Formula & Space group & Case & Functional & Remark & Result & measured \\
\hline
Cr(SeO3)2 & P21/c & - & r2SCAN+rVV10 & - & magnetic moment per atom 0.2 μB per atom & - \\
TlDyF$_{4}$ & P4/mmm, no. 123 & - & r²SCAN & - & E$_{form}$ -3.6 eV atom⁻¹ & - \\
MnFeBO4 & Pnma, No. 62 & - & r²SCAN & - & maximum local moment m$_{max}$ 3.94 μB; μ_0M_s 0.00 T; unsigned degree of spin polarisation at E$_{F}$ 100 %; magnetic energy difference ΔE = E$_{other}$ − E$_{FM}$ (lowest-energy other order) -133 meV per magnetic atom & - \\
MoCoSr$_2$O$_6$ & R$\bar{3}$, rhombohedral & - & r2SCAN+rVV10 & - & maximum local moment m$_{max}$ 2.58 μB; μ_0M_s 0.00 T & - \\
AsSBr & P2$_{1}$/c, no. 14 & - & HSE & - & calculated band gap E$_{g}$ 2.9 eV & AsSBr (phase not stated): band gap = 2.5 eV (temperature dependence of conductivity) \\
GdY$_{2}$As$_{2}$ & R-3m, no. 166 & - & r²SCAN & - & E$_{form}$ -1.4 eV atom⁻¹ & - \\
AgCuO$_{2}$ & R-3m, no. 166 & - & r²SCAN & - & maximum local moment m$_{max}$ 0.98 μB; μ_0M_s 0.00 T; magnetic energy difference ΔE = E$_{other}$ − E$_{FM}$ (lowest-energy other order) -10.5 meV per magnetic atom & - \\
LiSrCa & I4mm, no. 107 & - & r²SCAN & - & magnetic moment per atom 0.0 μB per atom & - \\
KMoO3 & Pm-3m & - & GGA-PBE & - & magnetic moment per atom 0.0 μB per atom & - \\
V$_{2}$B$_{2}$O$_{5}$ & P-1, no. 2 & - & r2SCAN+U & - & magnetic moment per atom 0.0 μB per atom & - \\
pyrochlore Lu$_{2}$V$_{2}$O$_{7}$ & - & - & r2SCAN+U+rVV10 & - & calculated smallest direct gap 0.88 eV & - \\
Fe7O8 & P-1 & - & r2SCAN+U & - & ρ 5.44 g/cm3; energy relative to competing phases 73 meV atom⁻¹ & - \\
RbCuHgS2 & I-4m2 & - & HSE & - & calculated band gap E$_{g}$ 1.6 eV & - \\
Cu$_{2}$MgSnS$_{4}$ (copper magnesium tin sulfide) & I-42m, no. 121 & - & HSE & - & calculated smallest direct gap 1.51 eV & band gap = 1.6 eV \\
Co3PdF12 & P-1 & - & r2SCAN+U & - & mean atomic volume 12 Å3/atom & - \\
Li$_{4}$Mn$_{3}$CrO$_{8}$ & R-3m, no. 166 & - & r2SCAN+rVV10 & - & mean atomic volume 9 Å3/atom & - \\
Y$_{2}$GeI$_{2}$ & P-3m1, no. 164 & - & r2SCAN+D4 & - & calculated band gap E$_{g}$ 0.4 eV & - \\
CaNi$_{5}$Si$_{3}$ & Cmcm, no. 63 & compare: mixture & DFT-LDA & - & LDA equilibrium volume 13.05 Å3/atom; formation energy in the local density approximation -0.676 eV atom⁻¹ & - \\
Ni$_{3}$InAlSe$_{2}$ & R-3m, no. 166 & - & r²SCAN & the magnetic order is undecided & maximum local moment m$_{max}$ 0.14 μB; μ_0M_s 0.04 T; unsigned degree of spin polarisation at E$_{F}$ 20 %; magnetic energy difference ΔE = E$_{other}$ − E$_{FM}$ (lowest-energy other order) 2 meV per magnetic atom & - \\
Li$_{2}$CoO$_{3}$ & Fddd, no. 70 & - & r2SCAN+U & - & ρ 4.22 g/cm3; energy relative to competing phases -11 meV atom⁻¹ & - \\
K$_{3}$P$_{7}$ & P31m, no. 157 & - & r²SCAN & - & ρ 1.72 g/cm3; energy relative to competing phases 129 meV atom⁻¹; cohesive energy of the solid 3.00 eV atom⁻¹ & - \\
IrSbP & P2$_{1}$3, no. 198 & - & r²SCAN & - & ρ 10.31 g/cm3; energy relative to competing phases 220 meV atom⁻¹; cohesive energy of the solid 4.77 eV atom⁻¹; Fermi-level density of states 0.50 per eV per atom & - \\
CaThN$_{2}$ & I4$_{1}$/amd, no. 141 & - & r²SCAN & - & calculated band gap E$_{g}$ 1.3 eV & - \\
TiWMoOs & F-43m & - & r²SCAN & - & E$_{form}$ -0.3 eV atom⁻¹ & - \\
Sc4Ir2Ga3 & P-3m1 & - & GGA-PBE & - & ρ 7.69 g/cm3; energy relative to competing phases 70 meV atom⁻¹; cohesive energy of the solid 5.05 eV atom⁻¹; Fermi-level density of states 0.65 per eV per atom & - \\
CaEuAs2 & P63/mmc & - & r²SCAN & - & ρ 5.20 g/cm3; energy relative to competing phases 32 meV atom⁻¹; cohesive energy of the solid 3.79 eV atom⁻¹; Fermi-level density of states 0.17 per eV per atom & - \\
Sr$_{2}$Fe$_{3}$O$_{6}$Cl & P-42$_{1}$m, no. 113 & - & r²SCAN & - & calculated smallest direct gap 2.41 eV & - \\
AgBiTe$_{2}$ (silver bismuth telluride) & P-3m1, no. 164 & - & HSE & - & calculated band gap E$_{g}$ 0.8 eV & AgBiTe2 (rocksalt (B1), Fm-3m): band gap = 0.3 eV \\
BiMg2AlO6 & C2/m & - & r²SCAN & - & mean atomic volume 11 Å3/atom & - \\
FeF$_{3}$ (iron(III) fluoride) & P6$_{3}$22, no. 182 & - & a study of an altermagnet's splitting in HSE06 (with r2SCAN+U's k-mesh correction) & from a coarse k-mesh & HSE06 mean altermagnetic band splitting 0.059 eV & - \\
NiMnO$_{3}$ & Im-3, no. 204 & - & r²SCAN & - & E$_{form}$ -1.4 eV atom⁻¹ & - \\
Cs2MoTc2As3 & Amm2 & - & r2SCAN+rVV10 & - & mean atomic volume 27 Å3/atom & - \\